Na4CuMnF8 (space group P4/mmm) | PBE+U | formation energy: -2.66 eV/atom